Calculated properties

Q: What does rev-vdW-DF2 give for interstitial vanadium inside the layer in free-standing monolayer 2H-MoS2 (remark: the same atoms are lower as another defect; not checked against measurements)?
A: The formation energy when neutral (from bcc V) is 3.53 eV.

Task: estimate the DFT-HSE06 result for Se-site Br in free-standing 2H-MoSe2 single layer (remark: not checked against measurements).
Answer: formation energy when neutral (from solid Br and solid Se) 1.46 eV

Q: What does DFT-HSE06 give for S-site B in free-standing 2H-WS2 single layer (remark: a lower bound, as the guest's own compounds aren't counted; not checked against measurements)?
A: The formation energy when neutral (W-rich, with B from α-B) is 2.92 eV and the formation energy when neutral (S-rich, with B from α-B) is 4.29 eV.

Q: What does r²SCAN+rVV10 give for Ir on Pt's site beside a vacancy of S in free-standing monolayer 1T-PtS2 (remark: a lower bound, as the guest's own compounds aren't counted; not checked against measurements)?
A: The formation energy when neutral (Pt-rich, with Ir from fcc Ir) is 1.96 eV and the formation energy when neutral (S-rich, with Ir from fcc Ir) is 1.41 eV.

Task: estimate the DFT-HSE06 result for F on Te's site in free-standing monolayer 2H-WTe2 (remark: a lower bound, as the guest's own compounds aren't counted; not checked against measurements).
Answer: formation energy when neutral (W-rich, with F from F2 gas) -0.82 eV and formation energy when neutral (Te-rich, with F from F2 gas) -0.62 eV

Q: What does DFT-HSE06 give for Mo-site Os in free-standing 2H-MoTe2 single layer (remark: a hybrid suits the metal reservoir poorly; a lower bound, as the guest's own compounds aren't counted; not checked against measurements)?
A: The formation energy when neutral (Mo-rich, with Os from hcp Os) is 1.66 eV and the formation energy when neutral (Te-rich, with Os from hcp Os) is 0.66 eV.

Q: What does rev-vdW-DF2 give for V_Sn in free-standing monolayer SnS (puckered) (remark: not checked against measurements)?
A: The formation energy when neutral (from α-Sn) is 1.78 eV, the formation energy when neutral (Sn-rich) is 1.78 eV and the formation energy when neutral (S-rich) is 0.95 eV.

Task: estimate the DFT-HSE06 result for an extra Se atom on the surface of free-standing pentagonal monolayer PdSe2 (remark: depends on the cell's size; a hybrid suits the metal reservoir poorly; not checked against measurements).
Answer: formation energy when neutral (from solid Se) 0.74 eV, formation energy when neutral (Se-rich) 0.74 eV and formation energy when neutral (Pd-rich) 1.39 eV

Task: estimate the rev-vdW-DF2 result for S-site F in free-standing 1T-ZrS2 single layer (remark: depends on the cell's size; a lower bound, as the guest's own compounds aren't counted; not checked against measurements).
Answer: formation energy when neutral (Zr-rich, with F from F2 gas) -4.71 eV and formation energy when neutral (S-rich, with F from F2 gas) -2.36 eV

Q: What does rev-vdW-DF2 give for S-substitutional Ga in freestanding ML GaS (remark: not checked against measurements)?
A: The formation energy when neutral (from solid Ga and α-S) is 3.58 eV, the formation energy when neutral (Ga-rich) is 2.30 eV and the formation energy when neutral (S-rich) is 4.86 eV.

Task: estimate the rev-vdW-DF2 result for Se-site O in free-standing 1T-HfSe2 single layer (remark: not checked against measurements).
Answer: formation energy when neutral (from O2 gas and solid Se) -2.98 eV

Q: What does rev-vdW-DF2 give for Zr-doped 2H-WSe2 monolayer (free-standing) with Zr replacing W and a neighbouring adsorbed H atom (remark: the same atoms are lower as another defect; not checked against measurements)?
A: The formation energy when neutral (from hcp Zr, H2 gas and bcc W) is -0.50 eV.

Q: What does r²SCAN+rVV10 give for N on Sb's site in free-standing monolayer antimonene (buckled honeycomb) (remark: not checked against measurements)?
A: The formation energy when neutral (from N2 gas and solid Sb) is 1.83 eV and the formation energy when neutral (with Sb from the monolayer itself and the rest from the elements) is 2.02 eV.

Task: estimate the DFT-HSE06 result for P on Te's site in free-standing monolayer GaTe (remark: a lower bound, as the guest's own compounds aren't counted; not checked against measurements).
Answer: formation energy when neutral (Ga-rich, with P from black P) 0.37 eV and formation energy when neutral (Te-rich, with P from black P) 1.30 eV

Task: estimate the rev-vdW-DF2 result for Pt-site Pd in free-standing 1T-PtSe2 single layer (remark: not checked against measurements).
Answer: formation energy when neutral (from fcc Pd and fcc Pt) 0.39 eV

Q: What does DFT-HSE06 give for an interstitial atom of Ni sitting inside the free-standing GaSe monolayer (remark: a hybrid suits the metal reservoir poorly; not checked against measurements)?
A: The formation energy when neutral (from fcc Ni) is 0.75 eV.

Q: What does DFT-HSE06 give for Hf-site Ti in free-standing 1T-HfS2 single layer (remark: not checked against measurements)?
A: The formation energy when neutral (from hcp Ti and hcp Hf) is 1.05 eV.

Q: What does rev-vdW-DF2 give for Au on N's site in free-standing monolayer h-BN (remark: a lower bound, as the guest's own compounds aren't counted; not checked against measurements)?
A: The formation energy when neutral (B-rich, with Au from fcc Au) is 4.99 eV and the formation energy when neutral (N-rich, with Au from fcc Au) is 7.54 eV.

Task: estimate the r²SCAN+rVV10 result for O adatom, S side, on free-standing monolayer Janus 2H-MoSSe (remark: not checked against measurements).
Answer: formation energy when neutral (from O2 gas) -0.57 eV

Q: What does DFT-HSE06 give for Cr on Mo's site in free-standing monolayer MoSi2N4 (remark: a hybrid suits the metal reservoir poorly; not checked against measurements)?
A: The formation energy when neutral (from bcc Cr and bcc Mo) is 1.95 eV.

Q: What does rev-vdW-DF2 give for CO on Se's site in free-standing monolayer InSe (remark: the same atoms are lower as another defect; a lower bound, as the guest's own compounds aren't counted; not checked against measurements)?
A: The formation energy when neutral (In-rich, with C from graphite and O from O2 gas) is 0.62 eV and the formation energy when neutral (Se-rich, with C from graphite and O from O2 gas) is 1.51 eV.